DFT results

crystal  case  functional  remark  energy of the K conduction-band valley above the conduction-band minimum (undoped host) [eV]  change upon doping in the energy offset of the K conduction valley from the CBM [eV]  energy of the K valence-band valley below the valence-band maximum in the undoped host [eV]  change on doping in the depth of the valence valley at K below the valence band edge [eV]
2H polytype of MoTe2 (P63/mmc) with oxygen replacing 6.25% of the tellurium (1.6×10²¹ dopant atoms per cm³)  layered bulk crystal, periodic neutral dopants, pristine r2SCAN+rVV10 cell, no SOC  TASK on r2SCAN+rVV10 geometries  not checked against measurements  0.027  -0.245  0.040  0.343